DFT results

Q: What does DFT (r2SCAN) give for a defect pair of a fluorine atom occupying an oxygen lattice site and a titanium vacancy (FO–VTi) in rutile TiO2 (charge -3) (remark: such values missed their lab check, which had only other elements)?
A: The Ti 2p binding energy shift relative to defect-free bulk in the initial-state approximation (single atom 2.2 Å from the defect centre) is -0.23 eV, the Ti 2p binding energy shift relative to defect-free bulk in the initial-state approximation (single atom 2.8 Å from the defect centre) is -0.05 eV, the average change in titanium 2p binding energy from its perfect-crystal value for 3 atoms 3.3 Å from the defect center (initial-state approximation) is -0.33 eV, the Ti 2p binding energy shift relative to defect-free bulk in the initial-state approximation (single atom 3.7 Å from the defect centre) is -0.58 eV, the Ti 2p binding energy shift relative to defect-free bulk in the initial-state approximation (single atom 3.9 Å from the defect centre) is -0.31 eV and the Ti 2p binding energy shift relative to defect-free bulk in the initial-state approximation (single atom 4.5 Å from the defect centre) is -0.37 eV.